Simulation summary

As$_{29}$Ge$_{10}$In$_{9}$Se$_{52}$ glass was studied in r²SCAN+rVV10 (remark: a learned potential made the glass), where its harmonic heat capacity (100 K) equals 0.216 J/(g K), its harmonic heat capacity (150 K) equals 0.258 J/(g K), its harmonic heat capacity (200 K) equals 0.278 J/(g K), its harmonic heat capacity (250 K) equals 0.288 J/(g K), its harmonic heat capacity (300 K) equals 0.295 J/(g K) and its harmonic heat capacity (400 K) equals 0.301 J/(g K).
amorphous Hf63Al37 oxynitride with 13% N was studied in r²SCAN with HSE06's shift (remark: a learned potential made the glass), where its theoretical Tauc gap equals 4.374 eV and its refractive index at 633 nm equals 2.075.
amorphous Ti67Zr20Ta13 oxide was studied in r²SCAN+rVV10 (remark: a learned potential made the glass), where its harmonic heat capacity (500 K) equals 0.628 J/(g K) and its harmonic heat capacity (600 K) equals 0.651 J/(g K).
Within r²SCAN+rVV10, Si$_{0.69}$P$_{0.21}$Sr$_{0.1}$O$_{2.005}$ glass (remark: a learned potential made the glass; the cells have voids; this method failed its lab check; its conductivities tend to be low) is found to have a Allen-Feldman thermal conductivity at 300 K of 0.753 W/(m K) and a thermal diffusivity at 300 K of 0.434 mm²/s.
amorphous Hf67Sc28Al5 oxynitride with 50% N was studied in r²SCAN+rVV10 (remark: a learned potential made the glass; this method failed its lab check; its conductivities tend to be low), where its Allen-Feldman thermal conductivity at 300 K equals 0.795 W/(m K) and its thermal diffusivity at 300 K equals 0.329 mm²/s.
Within r²SCAN+rVV10, Zn$_{0.8}$Ga$_{0.2}$O$_{1.1}$ glass (remark: a learned potential made the glass) is found to have an electronic dielectric constant of 4.05 and a static dielectric constant of 12.1.
Ge$_{12}$Sb$_{14}$Se$_{46}$Si$_{28}$ glass was studied in r²SCAN+rVV10 (remark: a learned potential made the glass), where its harmonic heat capacity (100 K) equals 0.212 J/(g K), its harmonic heat capacity (150 K) equals 0.262 J/(g K), its harmonic heat capacity (200 K) equals 0.292 J/(g K), its harmonic heat capacity (250 K) equals 0.311 J/(g K), its harmonic heat capacity (300 K) equals 0.323 J/(g K) and its harmonic heat capacity (400 K) equals 0.336 J/(g K).
amorphous Ge15Se67Te18 was studied in r²SCAN (remark: a learned potential made the glass), where its static dielectric constant equals 11.913.